{"compound": "LaNi", "space_group": "No. 62", "method": "r²SCAN", "width of the energy range where the principal components of Re ε differ in sign [eV]": 0.00, "interband ε_2 averaged over 800–2500 nm": 38}
{"compound": "Cu2In5La4", "space_group": "No. 10", "method": "r²SCAN", "ħω_p (intraband, unscreened) [eV]": 3.24, "minimum Drude plasma frequency over polarization directions [eV]": 2.44, "lowest plasmon excitation energy [eV]": 11.61, "negative of the ratio of the real to the imaginary part of the permittivity at 633 nm": 0.34, "absorptance averaged over the solar spectrum in the opaque limit [%]": 40, "visible transmittance T_vis at a film thickness of 10 nm [%]": 27}
{"compound": "MgAuZn", "space_group": "I4mm", "method": "r²SCAN", "plasma energy [eV]": 7.73, "v_F,rms [×10⁵ m/s]": 12.2, "resistivity–mean free path product (ρλ) [×10⁻¹⁶ Ω m²]": 10.2, "lowest free-carrier plasma energy [eV]": 7.60, "ħω_p (max) [eV]": 7.80, "ρ × λ (best axis) [×10⁻¹⁶ Ω m²]": 10.1}
{"compound": "Au3La2Sn4Zn", "space_group": "No. 115", "method": "r²SCAN", "spectral reflectance R(λ) at 450 nm [%]": 57, "spectral reflectance R(λ) at 550 nm [%]": 56, "spectral reflectance R(λ) at 633 nm [%]": 57, "spectral reflectance R(λ) at 650 nm [%]": 57}
{"compound": "AsMgPdPt4", "space_group": "No. 123", "method": "r²SCAN", "imaginary part of the interband dielectric function at 0.5 eV": 24, "imaginary part of the interband dielectric function at 0.75 eV": 29, "imaginary part of the interband dielectric function at 1 eV": 39, "imaginary part of the interband dielectric function at 1.25 eV": 49, "imaginary part of the interband dielectric function at 1.5 eV": 38, "imaginary part of the interband dielectric function at 2 eV": 34}
{"compound": "La2Y3Au2", "space_group": "C2/m", "method": "r²SCAN", "plasma energy [eV]": 2.13, "v_F,rms [×10⁵ m/s]": 2.36, "resistivity–mean free path product (ρλ) [×10⁻¹⁶ Ω m²]": 27.2, "lowest free-carrier plasma energy [eV]": 1.69, "ħω_p (max) [eV]": 2.55, "ρ × λ (best axis) [×10⁻¹⁶ Ω m²]": 19.9}
{"compound": "Ba3NpO9Zn2", "space_group": "No. 164", "method": "r²SCAN", "cell volume per atom [Å³ per atom]": 14}
{"compound": "Cs2VTe2S", "space_group": "C2/m", "method": "r2SCAN+rVV10", "electron DOS mass m_de [m_e]": 2.1, "effective conduction band density of states (300 K) [cm⁻³]": 7.5e+19, "CB1–CB2 separation [eV]": 0.47, "effective mass of holes [m_e]": 7.4, "m*_DOS,h [m_e]": 9.3, "effective density of states at the valence band edge at 300 K [cm⁻³]": 7.1e+20}